Simulation summary

crystal, symmetry, system, theory, remark, result, measured
ZrSnS₄, P3̄m1, -, PBE+D3(BJ), -, cell volume per atom 22.1 Å3/atom, -
Mg₂SiGeN₄, Pc, under biaxial strain of +1.5% in the (010) plane, PBE+D3, -, cell volume per atom 11.7 Å3/atom, -
YGaAlN₃, Imm2, -, PBEsol, -, conduction-band effective mass 0.20 mₑ, -
KTlAl₂F₈, Cmmm, under biaxial strain of -1% in the (001) plane, HSE06@PBE, -, calculated E_g^dir 7.207 eV, -
V₆FeAu, Pm3̄, strained +3.6% in shear between [110] and [001], MACE-MPA-0 (machine-learned potential), -, ΔE vs. the undeformed cell 3.102 meV/atom; shearing stress 2.073 GPa, -
Y₃InN₄, Cmmm, -, revPBE, doubtful: it includes the strain energy of another functional's geometry, energy relative to the C2/m ordering with 42% unlike pairs 1.070 meV/atom, -
zinc blende SiGe, F4̄3m, under biaxial strain of +1.5% in the (001) plane, HSE06, -, calculated band gap 0.93 eV, "Si0.5Ge0.5 (alloy, amorphous): optical gap = 1.45 eV (film, hydrogenated a-Si,Ge:H, about 50 at.% Ge, glow discharge, Tauc plot)"
Ge₂HfTiO₆, Fm3̄m, -, PBE, doubtful, directionally averaged hole effective mass (harmonic mean) 1.535 mₑ, -